| crystal | symmetry | functional | result |
|---|---|---|---|
| FeRu2Si | Fm-3m | DFT-r2SCAN | E_p,mid/E_p,max of the three principal plasma energies 1; solar absorptivity of a planar surface 46 %; visible light transmittance of a film 10 nm thick 16 %; localised surface plasmon Q factor (−ε_1/ε_2) for 633 nm light 0.00; spectral reflectance at 633 nm 54 %; polarization-dependent reflectance difference (633 nm) 0 points |
| Bi3Sn3La2 | Pmmm | r²SCAN+rVV10 | E_p,mid/E_p,max of the three principal plasma energies 0.92; solar absorptivity of a planar surface 27 %; visible light transmittance of a film 200 nm thick 0.00 %; localised surface plasmon Q factor (−ε_1/ε_2) for 555 nm light 0.59; spectral reflectance at 555 nm 67 %; polarization-dependent reflectance difference (555 nm) 3 points |
| Ti3Mo2Si3 | Amm2 | DFT-r2SCAN | E_p,mid/E_p,max of the three principal plasma energies 0.64; solar absorptivity of a planar surface 43 %; visible light transmittance of a film 10 nm thick 21 %; localised surface plasmon Q factor (−ε_1/ε_2) for 633 nm light 0.00; spectral reflectance at 633 nm 55 %; polarization-dependent reflectance difference (633 nm) 5 points |
| FeB-type HfSi | Pnma | DFT-r2SCAN | E_p,mid/E_p,max of the three principal plasma energies 0.95; solar absorptivity of a planar surface 45 %; visible light transmittance of a film 10 nm thick 26 %; localised surface plasmon Q factor (−ε_1/ε_2) for 250 nm light 0.00; spectral reflectance at 250 nm 47 %; polarization-dependent reflectance difference (250 nm) 2 points |
| ZrCu4In | F-43m | r²SCAN+rVV10 | E_p,mid/E_p,max of the three principal plasma energies 1; solar absorptivity of a planar surface 36 %; visible light transmittance of a film 200 nm thick 0.00 %; localised surface plasmon Q factor (−ε_1/ε_2) for 555 nm light 0.78; spectral reflectance at 555 nm 71 %; polarization-dependent reflectance difference (555 nm) 0 points |
| Ti5CuGa3 | P63/mcm | DFT-r2SCAN | E_p,mid/E_p,max of the three principal plasma energies 0.49; solar absorptivity of a planar surface 46 %; visible light transmittance of a film 200 nm thick 0.00 %; localised surface plasmon Q factor (−ε_1/ε_2) for 555 nm light 0.00; spectral reflectance at 555 nm 45 %; polarization-dependent reflectance difference (555 nm) 4 points |
| RuSc3C4 | Immm | DFT-r2SCAN | E_p,mid/E_p,max of the three principal plasma energies 0.80; solar absorptivity of a planar surface 53 %; visible light transmittance of a film 10 nm thick 28 %; localised surface plasmon Q factor (−ε_1/ε_2) for 633 nm light 0.00; spectral reflectance at 633 nm 46 %; polarization-dependent reflectance difference (633 nm) 16 points |
| GaNi7As2 | I4/mmm | DFT-r2SCAN | E_p,mid/E_p,max of the three principal plasma energies 0.87; solar absorptivity of a planar surface 36 %; visible light transmittance of a film 10 nm thick 27 %; localised surface plasmon Q factor (−ε_1/ε_2) for 633 nm light 0.48; spectral reflectance at 633 nm 64 %; polarization-dependent reflectance difference (633 nm) 5 points |
| Ni8Mo | I4/mmm | r²SCAN+rVV10 | E_p,mid/E_p,max of the three principal plasma energies 0.89; solar absorptivity of a planar surface 29 %; visible light transmittance of a film 10 nm thick 12 %; localised surface plasmon Q factor (−ε_1/ε_2) for 633 nm light 0.45; spectral reflectance at 633 nm 72 %; polarization-dependent reflectance difference (633 nm) 2 points |
| Co4FePr | P-6m2 | DFT-r2SCAN | E_p,mid/E_p,max of the three principal plasma energies 0.74; solar absorptivity of a planar surface 36 %; visible light transmittance of a film 10 nm thick 19 %; localised surface plasmon Q factor (−ε_1/ε_2) for 633 nm light 0.24; spectral reflectance at 633 nm 62 %; polarization-dependent reflectance difference (633 nm) 5 points |
| Fe4Pd5 | I4/mmm | DFT-r2SCAN | E_p,mid/E_p,max of the three principal plasma energies 0.98; solar absorptivity of a planar surface 34 %; visible light transmittance of a film 10 nm thick 18 %; localised surface plasmon Q factor (−ε_1/ε_2) for 633 nm light 0.26; spectral reflectance at 633 nm 63 %; polarization-dependent reflectance difference (633 nm) 6 points |
| UCoSn | P-62m | DFT-r2SCAN | E_p,mid/E_p,max of the three principal plasma energies 0.67; solar absorptivity of a planar surface 46 %; visible light transmittance of a film 200 nm thick 0.00 %; localised surface plasmon Q factor (−ε_1/ε_2) for 555 nm light 0.00; spectral reflectance at 555 nm 56 %; polarization-dependent reflectance difference (555 nm) 6 points |